Q: What does PBE give for the (100) surface of La4N3H3 (P2/m) (6.0 Å film) (remark: doubtful: it includes the strain energy of another functional's geometry)?
A: The surface energy is 0.74 J/m2.

Task: estimate the LDA result for a (100)-oriented orthorhombic Ni2GaAs surface (Pmn21, orthorhombic) (t_film = 6.9 Å).
Answer: surface energy 1.70 J/m2

Q: What does PBE give for the (010) surface of ZrTiSi2 (Pmc21) (10.4 Å film)?
A: The surface energy is 2.27 J/m2.

Q: What does PBE give for a (010)-oriented orthorhombic ordered CoP0.5As0.5 surface (Pmn21, orthorhombic) (t_film = 10.4 Å) (remark: doubtful: it includes the strain energy of another functional's geometry)?
A: The surface energy is 1.65 J/m2.

Q: What does PET-OMAD-S (machine-learned potential) give for the (11-20) surface of rhombohedral lithium selenogallate (LiGaSe2) (R3m, rhombohedral) (t_film = 6.1 Å)?
A: The surface energy is 0.31 J/m2.

Q: What does PBE give for a (10-10)-oriented hexagonal MgLiP surface (P-62m, hexagonal) (t_film = 11.3 Å)?
A: The surface energy is 0.86 J/m2.

Q: What does MACE-MPA-0 (machine-learned potential) give for a (111)-oriented cubic magnesium germanide surface (t_film = 11.0 Å)?
A: The surface energy is 0.66 J/m2.

Q: What does PBEsol give for a (110)-oriented body-centered cubic vanadium surface (t_film = 16.7 Å)?
A: The surface energy is 2.70 J/m2.
In the lab, V (bcc, Im-3m) shows a mean surface energy of 2.5 J/m².

Task: estimate the MACE-MPA-0 (machine-learned potential) result for a (110)-oriented cubic Ga2Cu surface (Fm-3m, cubic) (t_film = 10.2 Å).
Answer: surface energy 0.75 J/m2

Task: estimate the PBE result for a (110)-oriented orthorhombic PdNiAg2 surface (Pmmm, orthorhombic) (t_film = 9.1 Å).
Answer: surface energy 0.98 J/m2

Q: What does rigid-ion Morse (force field) give for a (010)-oriented m-zirconium oxide surface (t_film = 7.8 Å)?
A: The surface energy is 3.82 J/m2.
Measurements on ZrO2 (monoclinic, P21/c) find a mean surface energy of 2.9 J/m² (surface enthalpy, hydrated surface, averaged over facets, calorimetry on nanoparticles).

Task: estimate the PBEsol result for the (10-11) surface of rhombohedral GST124 (GeSb2Te4) (R-3m, rhombohedral) (t_film = 3.7 Å).
Answer: surface energy 0.43 J/m2